Calculated properties

PBEsol run on GaInSc₂O₆ (P-3m1), biaxially strained by +2% in the (0001) plane finished: computed bandgap energy = 1.82 eV
r2SCAN run on WNbS3Se, sheet, +0.75% uniaxial strain in its plane, at right angles to a shortest lattice vector finished: computed bandgap energy = 0.00 eV
HSE06@PBE run on NaYGe2O6 (P4/mmm), at 4 GPa finished: computed bandgap energy = 3.08 eV
GW (G0W0@LDA) run on B1 LiCl, at 12 GPa finished: computed bandgap energy = 9.59 eV; vs expt.: LiCl (rock salt, Fm-3m) at ambient pressure: band gap = 9.4 eV (mostly low-temperature values)